First-principles data

According to r²SCAN, an In atom (bonded to 6 O; 3.18 Å from the defect) at interstitial H (charge +1; as a hydroxyl; nearest metals Zn at 2.4 Å, In at 2.6 Å, Ga at 2.6 Å, In at 2.8 Å and In at 2.9 Å) in amorphous InGaZnO4 (cooled at 270 K/ps) (remark: not checked against measurements; a learned potential made the glass; without the cell's charged background, about 0.2 eV higher per unit of positive charge; with the core hole its sign may differ) has an In 1s BE shift (initial state only) vs. mean In BE of the defect-free film of 0.05 eV and an initial-state contribution to the In 1s binding energy shift, referenced to the same atom with no defect present of 0.32 eV.